{"formula": "amorphous indium-gallium oxide (3:1 In:Ga)", "case": "O atom (neighbours In at 2.03 Å (which has 4 O), In at 2.11 Å (5 O), In at 2.13 Å (6 O); 3.08 Å from the defect) at an O vacancy (charge +2; the missing O was bonded to 2 In and 1 Ga; nearest metals Ga at 2.0 Å, In at 2.5 Å, In at 3.0 Å, In at 3.2 Å and Ga at 3.4 Å)", "xc": "DFT (r2SCAN)", "remark": "such values missed their lab check; a learned potential made the glass; includes a lasting rearrangement of the glass; the sign means little, as η is near 1", "¹⁷O quadrupole coupling constant (C_Q) [MHz]": 3.37, "quadrupolar asymmetry parameter ηQ": 0.94}
{"formula": "amorphous In-Ga oxide (In:Ga = 1:1)", "case": "O atom (bonded to 1 In and 2 Ga at 1.86 to 2.05 Å), defect-free, quenched sample 5", "xc": "r2SCAN with semicore states", "remark": "such values missed their lab check; a learned potential made the glass", "¹⁷O quadrupole coupling constant (C_Q) [MHz]": 4.10}
{"formula": "amorphous 5:1:6 indium-gallium-zinc oxide", "case": "O atom (bonded to 1 In and 3 Zn; to 2 In and 2 Zn without the defect; 2.31 Å from the defect) at an O vacancy holding two H (charge +2; as one H on metal and a hydroxyl; the missing O was bonded to 4 Zn; nearest metals Zn at 1.9 Å, Zn at 1.9 Å, Zn at 2.0 Å, Zn at 2.0 Å and Ga at 3.6 Å)", "xc": "DFT (r2SCAN)", "remark": "such values missed their lab check; a learned potential made the glass", "¹⁷O quadrupole coupling constant (C_Q) [MHz]": -2.19, "quadrupolar asymmetry parameter ηQ": 0.49}
{"formula": "amorphous indium-zinc oxide (1:3 In:Zn)", "case": "O atom (bonded to 1 In and 3 Zn at 1.89 to 2.11 Å), undefected host, quenched structure no. 6", "xc": "LAK on r2SCAN geometries", "remark": "such values missed their lab check; a learned potential made the glass; the sign means little, as η is near 1", "¹⁷O quadrupole coupling constant (C_Q) [MHz]": -2.01}
{"formula": "amorphous gallium-zinc oxide (1:1 Ga:Zn)", "case": "O atom (bonded to 3 Ga; 3.63 Å from the defect) at interstitial H (charge +1; as a hydroxyl; nearest metals Ga at 2.4 Å, Zn at 2.6 Å, Zn at 2.6 Å, Ga at 2.6 Å and Zn at 2.7 Å)", "xc": "HSE06 on r2SCAN geometries", "remark": "such values missed their lab check; a learned potential made the glass", "¹⁷O quadrupole coupling constant (C_Q) [MHz]": 6.58}
{"formula": "amorphous indium-gallium oxide (2:1 In:Ga)", "case": "O atom (bonded to 2 In and 1 Ga; 2.95 Å from the defect) at interstitial H (charge +1; as a hydroxyl; nearest metals In at 2.6 Å, Ga at 2.6 Å, In at 2.7 Å, In at 2.8 Å and In at 3.5 Å)", "xc": "HSE06 on r2SCAN geometries", "remark": "such values missed their lab check; a learned potential made the glass", "¹⁷O quadrupole coupling constant (C_Q) [MHz]": 5.14}
{"formula": "amorphous In-Ga-Zn oxide (In:Ga:Zn = 1:3:6)", "case": "O atom (bonded to 4 Zn; 3.92 Å from the defect) at interstitial H (charge +1; as a hydroxyl; nearest metals Ga at 2.2 Å, Zn at 2.3 Å, Zn at 2.3 Å, Zn at 2.7 Å and Zn at 2.8 Å)", "xc": "DFT (r2SCAN)", "remark": "such values missed their lab check; a learned potential made the glass; includes a lasting rearrangement of the glass", "¹⁷O quadrupole coupling constant (C_Q) [MHz]": -2.96, "quadrupolar asymmetry parameter ηQ": 0.86}
{"formula": "amorphous In-Zn oxide (In:Zn = 5:1)", "case": "O atom (bonded to 4 In; 3.26 Å from the defect) at an O vacancy (charge 0; the missing O was bonded to 3 In; nearest metals In at 1.6 Å, In at 1.9 Å, In at 2.1 Å, In at 3.6 Å and In at 3.6 Å)", "xc": "DFT (r2SCAN)", "remark": "such values missed their lab check; a learned potential made the glass", "¹⁷O quadrupole coupling constant (C_Q) [MHz]": 1.68, "quadrupolar asymmetry parameter ηQ": 0.51}